First-principles data

r2SCAN ΔSCF on HSE06 geometries predicts that a Si atom (bonded to 4 O at 1.53 to 1.69 Å; 1.5 Å from the defect's centre; 4.0 Å into the amorphous SiO2 from the interface) at an O dangling bond (backed by one Si) (charge -1; 5.5 Å into the amorphous SiO2 from the interface) in a stack of Si(001)–SiO2 interface model 3 (remark: atoms' shifts narrowly missed their lab check; one small model of the interface; the frozen core made Si's shifts 12% too large in test molecules) has a core-level Si 2p binding-energy shift (relative to the same atom without the defect) of -2.69 eV.